Computed values

We ran B3LYP-D4/C-PCM on the aqueous cleavage of the Ge-Si bond of GeH2-Si on an edge of a ten-atom cage cut from silicon and capped with H, as on a (100) face, with Si elsewhere (a cluster model of SiGe) by HF (with 3 extra water molecules treated explicitly, 1 mol L⁻¹ etchant, direct pathway involving no adduct) (remark: this method missed its lab check; ωB97M-V's barriers for Ge and SiGe are far above those from measured etch rates) and found that its Gibbs free energy rise ΔG (25 °C, between the two barrier-defining points of ωB97M-V) is 185.8 kJ mol⁻¹. When the reaction in which aqueous peracetic acid oxidizes the silicon–hydrogen bond of the Si(GeH<sub>3</sub>)<sub>2</sub>F-H cluster model for SiGe (explicit solvation by 3 extra waters, 1 molar etchant, oxidation in more than one elementary step) is calculated with B3LYP-D4/C-PCM (remark: this method missed its lab check), the Gibbs free energy rise ΔG (25 °C, between the two barrier-defining points of ωB97M-V) is 77.9 kJ mol⁻¹. When H<sub>2</sub>F<sub>3</sub>⁻-mediated Si–O bond scission in the SiO<sub>2</sub> model cluster Si(OH)<sub>2</sub>F-OSiH<sub>3</sub> in water (with 3 extra explicit water molecules and 1 M etchant, via an associative route) is calculated with B3LYP-D4/C-PCM (remark: this method missed its lab check), the Gibbs free energy rise ΔG (25 °C, between the two barrier-defining points of ωB97M-V) is 40.0 kJ mol⁻¹. When the aqueous cleavage of the Si-O bond of Si(CH3)(OH)2-OSiH3 (a cluster model of a low-k organosilicate) by F⁻ with NH4⁺ (3 further explicit waters, etchant at 1 mol/L, its parts already together, associative path) is calculated with B3LYP-D4/C-PCM (remark: this method missed its lab check), the Gibbs free energy rise ΔG (25 °C, between the two barrier-defining points of ωB97M-V) is 77.1 kJ mol⁻¹.